Formula & Space group & System & Theory & Result \\
\hline
CsNaV$_{2}$O$_{6}$ & C2/c & - & r2SCAN & net spin moment 0.00 μ_B/atom \\
Mg2WRe2O12 & Pbcn & - & HSE06 & theoretical smallest direct band-gap energy E$_{g}$,dir 4.59 eV \\
Ba2CaCl6 & P-62m & - & r2SCAN & net spin moment 0.00 μ_B/atom \\
SrCu$_{2}$P$_{2}$ & I4/mmm & - & r2SCAN & highest Γ-point phonon frequency without LO–TO splitting 301 cm^-1; lowest optical phonon frequency -41 cm^-1 \\
Pb$_{2}$TeI$_{2}$ & R$\bar{3}$m & carriers: electrons & HSE06 with spin-orbit coupling where it matters & m$_{e}$* 0.19 m₀ \\
Y$_{2}$OsBr$_{2}$ & R3m & nonmagnetic calculation & rev-vdW-DF2 & formation enthalpy -0.94 eV/atom \\
Sr2SiAs2F2 & P-4m2 & - & r2SCAN+rVV10 & formation enthalpy -2.22 eV/atom \\
NaMgF$_{3}$ (sodium magnesium fluoride) & Pm$\bar{3}$m & - & HSE06 & theoretical smallest direct band-gap energy E$_{g}$,dir 8.87 eV \\
BiSI (bismuth sulfoiodide) & Pmmn & - & derived from a calculation of effective masses (r2SCAN on HSE06+D3's structure, without spin-orbit coupling) & mean intralayer effective mass of holes with the r²SCAN functional 0.40 m₀ \\
LiAlSnF$_{6}$ & R3m & - & HSE06 & theoretical smallest direct band-gap energy E$_{g}$,dir 5.94 eV \\
MgB$_{12}$C$_{2}$ & Imma & - & r2SCAN & volume 7.2 A^3/atom \\
HfSbTe & Immm & - & r2SCAN & minimum over directions of the r2SCAN phonon-limited resistivity ρ at 300 K 41.49 micro-ohm cm; r2SCAN electrical resistivity anisotropy ratio (max/min) 4.85; phonon-limited resistivity at 77 K from the Ziman formula (r2SCAN) 13.99 micro-ohm cm; r2SCAN relative temperature coefficient of the electron-phonon resistivity, d(ln ρ)/dT, at 300 K 0.35 % per K; electron transport lifetime τ$_{tr}$ at 300 K (Drude model, r2SCAN) 27.8 fs; intraband plasma energy at the r2SCAN level 1.55 eV \\
Na6SnAs & P-6m2 & - & r2SCAN & volume 27.7 A^3/atom \\
AcBiO$_{2}$Se & Amm2 & - & r2SCAN & volume 21.8 A^3/atom \\
NbCoB$_{3}$ & Cmcm & - & a learned potential, at 300 K with vibrations, on a structure that the potential relaxed and DFT didn't & vibrationally corrected equilibrium volume at 300 K (machine learning interatomic potential) 8.73 A^3/atom \\
MoO$_{3}$·2H$_{2}$O & P2$_{1}$ & - & HSE06 & theoretical bandgap 3.56 eV \\
LuMo$_{6}$Se$_{8}$ Chevrel phase & - & - & r2SCAN & crystallographic density D$_{x}$ 7.52 g cm⁻³; energy relative to competing phases 33 meV per atom; cohesive energy E$_{c}$ 4.69 eV/atom; density of states at the Fermi energy 0.49 per eV per atom \\
Mg$_{2}$In$_{2}$Te$_{5}$ & P$\bar{3}$m1 & - & rev-vdW-DF2 & volume 32.7 A^3/atom \\
Zr$_{2}$NCl$_{2}$ & P$\bar{3}$m1 & - & r2SCAN+rVV10, from the Fermi surface & average Drude plasma frequency 4.30 eV \\
Yb$_{2}$AlGe$_{2}$ & P4/mbm & - & r2SCAN & bulk elastic modulus 70 GPa \\
CaSiB & P-6m2 & - & r2SCAN & formation enthalpy -0.43 eV/atom \\
half-Heusler LiCdAs & - & temperature: 300, grain: 50 & Boltzmann equation in PET-MAD (on a structure that the potential relaxed and DFT didn't) & mean phonon thermal conductivity κ$_{ph}$ at 300 K from the Peierls-Boltzmann equation with a learned interatomic potential 6.70 W/m-K; κ$_{L}$ along the highest-κ$_{L}$ direction (BTE, MLIP, 300 K) 6.70 W/m-K; smallest principal value of the MLIP-based BTE lattice thermal conductivity tensor at 300 K 6.70 W/m-K; κ$_{L}$ anisotropy (max/min) at 300 K from the phonon BTE with an ML potential 1.00; orientation-averaged phonon thermal conductivity at 300 K excluding phonon-isotope scattering (BTE with MLIP force constants) 7.00 W/m-K; phonon ⟨Γ/ω⟩ at 300 K (MLIP, BTE) 2.2 % \\
RbLiCd2Bi2 & P-3m1 & temperature: 600, doping: 20 & r2SCAN & Fermi surface complexity factor at 600 K for an electron concentration of 10²⁰ cm⁻³ 2.1; complexity factor (p-type, 10²⁰ carriers/cm³, 600 K) 4.8; peak σS² along the most favourable axis relative to σS² along the least favourable axis at equal p-type doping (600 K) 3.0; two-signed Seebeck coefficient at 600 K 0 μV K⁻¹ \\
Li$_{4}$ZnN$_{2}$ & R$\bar{3}$m & - & r2SCAN & crystallographic density D$_{x}$ 2.81 g cm⁻³; energy relative to competing phases -60 meV per atom; cohesive energy E$_{c}$ 2.96 eV/atom \\
CaAu$_{2}$Ge$_{2}$ & I4/mmm & compare: mixture & PBEsol against the same mixture & PBEsol decomposition energy ΔE$_{decomp}$ (compound minus competing-phase mixture) -1 meV per atom \\
KBe$_{2}$Br$_{3}$Cl$_{2}$ & C2 & - & PBEsol, harmonic & lowest non-acoustic phonon frequency at Γ using the PBEsol functional (negative values denote imaginary modes) 37 cm^-1; PBEsol wavenumber of the highest mode at q = 0 with no LO-TO correction 600 cm^-1; PBEsol frequency of the softest cell-doubling mode (negative values denote imaginary modes) 25 cm^-1; PBEsol frequency of the most unstable phonon mode (negative, or 0 if no mode is unstable) 0 cm^-1; PBEsol highest phonon frequency ω$_{max}$ 639 cm^-1; mean vibrational frequency calculated with the PBEsol functional 212 cm^-1 \\
Li$_{4}$Ge$_{4}$Te$_{3}$Se$_{3}$ & Cm & - & r2SCAN+rVV10 & formation enthalpy -0.62 eV/atom \\
Zr$_{6}$PdSb$_{2}$ & P$\bar{6}$2m & - & PBEsol with the coupling to phonons & electronic specific heat coefficient γ 21.60 mJ/(mol K²) \\
LiMgHfH$_{5}$ & P3m1 & - & PBEsol & electrical resistivity of a square nanowire 8 nm wide at 300 K 26.3 micro-ohm cm \\
ScSn$_{2}$TaO$_{6}$ & R3 & - & HSE06+D3 & formation enthalpy -2.44 eV/atom \\
IrSBr & Pmmn & - & r2SCAN+rVV10 & largest principal effective mass of holes 1.30 m₀; energy separation to the next band at the valence band maximum 0.99 eV; minimum CB to CB+1 separation ΔE$_{min}$ around the CBM 0.00 eV; smallest separation ΔE$_{min}$ to the next band for near-edge hole states 0.78 eV; mean conduction-band effective mass parallel to the layers 0.14 m₀ \\
CaMg2GaN3 & R3m & - & HSE06 & theoretical smallest direct band-gap energy E$_{g}$,dir 2.19 eV \\